Simulation summary

When W2SeTe3 (P3m1) (at a pressure of 6 GPa) is calculated with GW (G0W0 from PBE), the calculated E_g (direct) is 1.160 eV. As measured, unstrained GaN (zincblende, F-43m) has a band gap of 3.3 eV (0 K). We ran PBE0@PBE on zinc-blende gallium mononitride (F-43m) ([001] axis strained uniaxially by +1.5%) and found that its calculated E_g (direct) is 3.320 eV. We ran HSE06@PBE on Li7AgO4 (P-43m) (in the NaLi7O4 lattice) and found that its calculated E_g (direct) is 4.250 eV. When Mo2SeTe3 (P3m1) is calculated with GW (G0W0 from PBE) (remark: doubtful), the calculated E_g (direct) is 1.304 eV. When a two-dimensional (2D) nanosheet of SnBiSbTe4 is calculated with HSEsol, the calculated E_g (direct) is 1.048 eV. We ran LDA on GaB3N2P2 (P3m1) (in the AlB3N2P2 lattice) and found that its calculated E_g (direct) is 0.579 eV. We ran HSE06@PBE on Al2PAs (R3m) ((0001) plane strained biaxially by +1.5%) and found that its calculated E_g (direct) is 2.754 eV. We ran HSE06@PBE on CdHgS2 (P-6m2) and found that its calculated E_g (direct) is 0.989 eV. We ran PBE0@PBE on WMoO6 (Pm) ((001) plane strained biaxially by +3%) and found that its calculated E_g (direct) is 5.032 eV. When ScInN2 (R-3m) (ε_biax = +1.5% in the (0001) plane, all other strains zero) is calculated with PBEsol, the calculated E_g (direct) is 2.237 eV. When BeLa3PS4 (P-43m) ((001) plane strained biaxially by +2%) is calculated with GW (G0W0 from PBE), the calculated E_g (direct) is 2.139 eV. We ran HSE06@PBE on Cs4P3Br3 (Cm) and found that its calculated E_g (direct) is 2.850 eV.